At the DFT (r2SCAN) level, Sc2AgAuAl2 (P3) shows a density of 6.725 g/cm³, a mean distance to the nearest neighbour of 2.725 Å, a lattice constant a of 7.362 Å, a lattice constant c of 7.081 Å, a mean distance from Au to its 9 nearest neighbours of 2.792 Å and a mean distance from Ag to its 9 nearest neighbours of 2.805 Å.
According to WC, the (101) BaCaPb surface (P4/nmm) (8.9 Å thick film) has an ionization energy of 3.6 eV.
According to r2SCAN+D3(BJ), the (101) CaCu4Zn4 surface (I4/m) (15.1 Å thick film) has a density of states within about 0.2 eV of the Fermi level of 0.390 states/eV per atom.
According to HISS, the (11-20) CaPdSeO6 surface (P312) (10.0 Å thick film) has an electron affinity of 5.4 eV.